First-principles data

When detachment of the CCHCHCHCH ring from Ru(cyclo[CCHCHCHCH])* on Ru(10-11), with both the ring and Ru remaining adsorbed is calculated with harmonic transition-state theory on optB88-vdW//rev-vdW-DF2 (remark: the same calculation in rev-vdW-DF2 missed its lab check on barriers), the log10(k1/s⁻¹), forward step, T = 200 °C is 6.5, the log10(k1/s⁻¹), forward step, T = 300 °C is 7.7, the log10(k1/s⁻¹), forward step, T = 400 °C is 8.5 and the log₁₀(k_−1/s⁻¹), reverse step, per site with θ = 1 for each reacting adsorbate, T = 300 °C is 7.6.
When the reaction Ni(CH2CHCH2)(Cp)* → Ni(CH2CCH2)(Cp)* + H* on Si-terminated NiSi2(111) is calculated with harmonic transition-state theory on r2SCAN+rVV10//rev-vdW-DF2 (remark: the same calculation in rev-vdW-DF2 missed its lab check on barriers; only an estimate, as no saddle converged), the log10(k1/s⁻¹), forward step, T = 200 °C is 3.3, the log10(k1/s⁻¹), forward step, T = 300 °C is 5.1, the log10(k1/s⁻¹), forward step, T = 400 °C is 6.4, the log₁₀(k_−1/s⁻¹), reverse step, per site with θ = 1 for each reacting adsorbate, T = 300 °C is 0.3 and the log10 of the reaction probability per gas-surface collision at 300 °C is 0.0.
When the reaction Zn(C2H5)(hfac)* → Zn(C2H5)* + hfac* on Cu(111) (hfac: hexafluoroacetylacetonate) is calculated with harmonic transition-state theory on rev-vdW-DF2 (remark: this method missed its lab check on barriers), the log10(k1/s⁻¹), forward step, T = 200 °C is 10.1, the log10(k1/s⁻¹), forward step, T = 300 °C is 10.6, the log10(k1/s⁻¹), forward step, T = 400 °C is 10.9, the log₁₀(k_−1/s⁻¹), reverse step, per site with θ = 1 for each reacting adsorbate, T = 300 °C is 12.3 and the log10 of the reaction probability per gas-surface collision at 300 °C is 0.0.
We ran harmonic transition-state theory on optB88-vdW//rev-vdW-DF2 on BBB(a) → B2(a) + B(a) on the Mo(321) facet (remark: the same calculation in rev-vdW-DF2 missed its lab check on barriers) and found that its log10(k1/s⁻¹), forward step, T = 200 °C is 0.4, its log10(k1/s⁻¹), forward step, T = 300 °C is 2.7, its log10(k1/s⁻¹), forward step, T = 400 °C is 4.3 and its log₁₀(k_−1/s⁻¹), reverse step, per site with θ = 1 for each reacting adsorbate, T = 300 °C is 7.3.
When the reaction Ti(Cp)* → Ti* + (Cp)* on Si/Ti-terminated C54-TiSi2(131) (axes a < b < c) is calculated with harmonic transition-state theory on RPBE//rev-vdW-DF2 (remark: a much lower path may exist), the log10(k1/s⁻¹), forward step, T = 200 °C is -6.2, the log10(k1/s⁻¹), forward step, T = 300 °C is -2.8, the log10(k1/s⁻¹), forward step, T = 400 °C is -0.4 and the log₁₀(k_−1/s⁻¹), reverse step, per site with θ = 1 for each reacting adsorbate, T = 300 °C is 5.4.
When the reaction Ti(CH3NCH2)(N(CH3)2)* → Ti(N(CH3)2)* + CH3NCH2* on Si-terminated TiSi(210) (axes b < c < a) is calculated with harmonic transition-state theory on rev-vdW-DF2 (remark: this method missed its lab check on barriers; the saddle has no imaginary mode on a rigid slab), the log10(k1/s⁻¹), forward step, T = 200 °C is -1.3, the log10(k1/s⁻¹), forward step, T = 300 °C is 1.2, the log10(k1/s⁻¹), forward step, T = 400 °C is 3.0 and the log₁₀(k_−1/s⁻¹), reverse step, per site with θ = 1 for each reacting adsorbate, T = 300 °C is 10.0.
When the reaction W((CH3)3CN)2* → W(CH3C(CH2)(CH3)N)((CH3)3CN)* + H* on Si-terminated tetragonal WSi2(112) is calculated with harmonic transition-state theory on rev-vdW-DF2 (remark: this method missed its lab check on barriers), the log10(k1/s⁻¹), forward step, T = 200 °C is -1.8, the log10(k1/s⁻¹), forward step, T = 300 °C is 0.7, the log10(k1/s⁻¹), forward step, T = 400 °C is 2.5 and the log₁₀(k_−1/s⁻¹), reverse step, per site with θ = 1 for each reacting adsorbate, T = 300 °C is -6.3.
We ran harmonic transition-state theory on rev-vdW-DF2 on BCl2(a) → BCl(a) + Cl(a) on the Rh(211) facet (remark: this method missed its lab check on barriers) and found that its log10(k1/s⁻¹), forward step, T = 200 °C is 12.6, its log10(k1/s⁻¹), forward step, T = 300 °C is 12.6, its log10(k1/s⁻¹), forward step, T = 400 °C is 12.6 and its log₁₀(k_−1/s⁻¹), reverse step, per site with θ = 1 for each reacting adsorbate, T = 300 °C is 1.6.
We ran harmonic transition-state theory on r2SCAN+rVV10//rev-vdW-DF2 on decomposition of adsorbed CCHCHCCHC to adsorbed CHCCHCHC and adsorbed atomic carbon on the Ir(111) surface (remark: the same calculation in rev-vdW-DF2 missed its lab check on barriers) and found that its log10(k1/s⁻¹), forward step, T = 200 °C is -0.5, its log10(k1/s⁻¹), forward step, T = 300 °C is 1.9, its log10(k1/s⁻¹), forward step, T = 400 °C is 3.6 and its log₁₀(k_−1/s⁻¹), reverse step, per site with θ = 1 for each reacting adsorbate, T = 300 °C is 2.3.
We ran harmonic transition-state theory on rev-vdW-DF2 on SiF(CH3)2* → SiFCH3* + CH3* on W(110) (remark: this method missed its lab check on barriers) and found that its log10(k1/s⁻¹), forward step, T = 200 °C is 7.7, its log10(k1/s⁻¹), forward step, T = 300 °C is 8.6, its log10(k1/s⁻¹), forward step, T = 400 °C is 9.2 and its log₁₀(k_−1/s⁻¹), reverse step, per site with θ = 1 for each reacting adsorbate, T = 300 °C is 4.1.
We ran harmonic transition-state theory on RPBE//rev-vdW-DF2 on BO* + * → B* + O* on Al-terminated Al3Ta(110), with * a surface site and found that its log10(k1/s⁻¹), forward step, T = 200 °C is -4.0, its log10(k1/s⁻¹), forward step, T = 300 °C is -1.1, its log10(k1/s⁻¹), forward step, T = 400 °C is 0.9 and its log₁₀(k_−1/s⁻¹), reverse step, per site with θ = 1 for each reacting adsorbate, T = 300 °C is 7.5.
When the reaction Ti(CH3CH(CH3)OH)(CH3CH(CH3)O)3N* → Ti(CH3CH(CH3)O)3N* + CH3CH(CH3)OH* on N/Ti-terminated TiN(100) is calculated with harmonic transition-state theory on optB88-vdW//rev-vdW-DF2 (remark: the same calculation in rev-vdW-DF2 missed its lab check on barriers), the log10(k1/s⁻¹), forward step, T = 200 °C is 8.2, the log10(k1/s⁻¹), forward step, T = 300 °C is 9.1, the log10(k1/s⁻¹), forward step, T = 400 °C is 9.7 and the log₁₀(k_−1/s⁻¹), reverse step, per site with θ = 1 for each reacting adsorbate, T = 300 °C is 8.8.